Computed values

We ran HSE06 on r²SCAN geometries on a Ga atom (bonded to 5 O at 1.87 to 1.97 Å) in Ga2O3 in the amorphous state (melt-quench model no. 8, without defects) (remark: such values missed their lab check; a learned potential made the glass) and found that its ⁷¹Ga quadrupole coupling constant (C_Q) is -11.0 MHz.
When the oxidation by aqueous H2O2 of the Si–Si bond in silicon modeled as a Si(SiH3)(OH)2–SiH3 cluster (2 additional explicit water molecules, 1 M etchant, stepwise oxidation) is calculated with DLPNO-CCSD(T)/CBS//B3LYP-D4 plus ωB97M-V/SMD solvation (remark: this method missed its lab check; the change with temperature is unreliable), the log10(k_Eyring/s⁻¹) per bond at 80 °C with 1 mol/L etchant is -2.1.
When the formation of CH3C(O)CHC(CH2)O* and H* from acac* on the Ir(100) slab (acac: acetylacetonate) is calculated with RPBE//rev-vdW-DF2 (remark: not checked against measurements), the reaction energy at infinite separation of the adsorbed species is -0.16 eV.
We ran r²SCAN on the Ga–B complex (Ga_{i}–B_{Ga}) in alpha-gallium nitride (minimum-energy configuration at every charge state) (remark: not checked against measurements) and found that its defect relaxation volume in charge state +1 at EF = E_VBM is 14.3 Å3, its relaxation volume (charge state +1, electron reservoir at the CBM) is 20.0 Å3, its linear strain dependence of the formation energy under in-plane biaxial tension on (001), defect charge +1, Fermi level pinned at the valence band edge is -343 meV/%, its dE_f/dε for uniaxial stress ∥ [100] (ε > 0 in tension, q = +1, EF = E_VBM, min. over orientations) is -145 meV/% and its max ∂E_form/∂ε for [100] uniaxial stress, tension positive, maximum taken over orientations, charge state q = +1, εF = VBM is -57 meV/%.